DFT results

According to optB88-vdW, ordered Hf0.25Zr0.5Ti0.25Se2 in P2/m (remark: doubtful: the gap is so narrow that the bands may be crossed or inverted) has a theoretical E_gap of 0.1 eV.

At the PBEsol level, ZrHfTi2N4 in C2/m shows a density of electronic states g(E) within roughly 0.4 eV on either side of the Fermi level of 0.381 states/eV per atom and a ΔE_mix vs. C2/m ZrTi3N4 and C2/m ZrHf3N4 of 10.22 meV per atom.

At the PBE level, a Ga_Cd center in CdZn2O3 in P3m1 (1 out of 4) shows a lattice parameter along the a axis of 3.361 Å, a c lattice constant of 8.277 Å, a doped-site bond distance d_avg, averaged over the 4 nearest neighbours of 1.899 Å and a ΔV_atom/V_atom of -2.357 %.

At the PBE level, Co3Ni2Si10 in Immm shows a density of electronic states g(E) within roughly 0.4 eV on either side of the Fermi level of 0.223 states/eV per atom.

At the PBEsol level, an ordered Al0.25Ga0.75As(010) slab in Cm (4.0 Å thick film) shows a conduction band minimum below the vacuum level of 3.6 eV.

At the r2SCAN level, a Vac_Cd^0 center (site 2 of 3) in Cd3Al2SnO8 in Cm (28-atom simulation cell) shows a net spin magnetisation per cell of 2 μB and a maximum site-projected spin moment of 0.283 μB.

At the rev-vdW-DF2 level, MoVSSe3 in P3m1 ((0001) biaxial strain, ε∥ = -1%) shows a density of electronic states g(E) within roughly 0.4 eV on either side of the Fermi level of 0.383 states/eV per atom, a spin polarization near EF of -19.16 % and a maximum site-projected spin moment of 0.673 μB.

At the HSE06 level, the (110) surface of AlSb in F-43m (10.9 Å film) shows a VBM depth below vacuum of 5.3 eV. In the lab, it shows an ionisation energy of 5.22 eV (single crystal, (110) face, 2e+17 carriers per cm³, 300 K, p-type, photoemission threshold).

According to PBE, delafossite PdCoO2 in R-3m has an avg. Fermi velocity vF of 5.641 10⁵ m/s.

According to PBEsol, a Hf_Zr center (next to 3 C and 3 N) in Zr3CN2 in P-3m1 (1 out of 12) has a lattice parameter along the a axis of 3.251 Å, a c lattice constant of 7.933 Å, a doped-site bond distance d_avg, averaged over the 6 nearest neighbours of 2.286 Å and a ΔV_atom/V_atom of -0.353 %.

At the PBEsol level, W2MoN3 in Amm2 (biaxial ε∥ = +1% in (001) ∥ {10-10}_hex of the parent lattice) shows a lattice parameter along the a axis of 2.890 Å, a b-axis lattice constant of 2.875 Å and a c lattice constant of 14.70 Å.

According to PBE, the (10-10) surface of yuanjiangite (AuSn) (15.0 Å thick film) has a work function φ of 4.0 eV.

According to PET-OMat-S (machine-learned potential), CoCuSi4 in R-3m has a minimum optical phonon frequency ω_min at the Γ point (imaginary modes negative) of 89.82 1/cm.

According to PBE, Fe8CN in Fm-3m has a lattice parameter along the a axis of 7.576 Å.

At the HSE06@PBE level, a sheet of WMoSe4 in Pm (1 layer) shows a VBM depth below vacuum of 5.3 eV.

According to MACE-MPA-0 (machine-learned potential), CaGa2Si2 in I4/mmm has an ω_max(Γ) of the simulation cell of 216.2 1/cm.

According to LDA, the (010) surface of MgCdZn2Te4 in Cm (11.0 Å film) has a conduction band minimum below the vacuum level of 3.9 eV.

At the PBE level, Na substituting for K in K2LiAgS2 in P-4m2 (1 in 8) shows a theoretical largest eigenvalue gap in the neighborhood of the Fermi level of 1.312 eV and a theoretical gap between the highest occupied and lowest unoccupied levels of 1.312 eV.

At the GFN1-xTB (tight binding) level, SnPbSi4Ge6 in P1 shows a volume per atom of 25 Å³/atom.

At the PBEsol level, a ZrTiNbN3(010) slab in Imm2 (4.4 Å thick film) shows an average distance from each atom to its closest neighbor of 2.137 Å, a geometric slab thickness excluding atomic radii of 2.513 Å and a minimum nearest-neighbour distance of 2.128 Å.

According to PBE+D3(BJ), a 2D slab of TiPtSe3Te in Cm (1-layer slab) has a cleavage energy Ecl of 0.5 J/m2.

According to PBE, a N_O center in Mg3O2Se in P-3m1 (1 out of 8) has a theoretical gap between the highest occupied and lowest unoccupied levels of 0.000 eV.

According to HSE06, Nb substituting for Hf in Li2HfO3 in C2/m (25% Nb) (remark: doubtful) has a net spin magnetisation per cell of 0.998 μB and a maximum site-projected spin moment of 0.796 μB.

At the PBEsol level, a slab model of the (11-20) surface of elemental antimony (~11 Å thick) shows a lattice parameter along the a axis of 4.448 Å, a b-axis lattice constant of 6.203 Å, an average distance from each atom to its closest neighbor of 2.840 Å and a distance between the outermost atomic planes of 8.373 Å.